Computed values

| compound | system | functional | energy relative to the unstrained cell [meV/atom] | uniaxial stress, positive in tension [GPa] |
|---|---|---|---|---|
| cubic gallium nitride | +3% uniaxial strain along [111] | PET-MAD-S 1.6 (machine-learned potential) | 11.61 | 10.82 |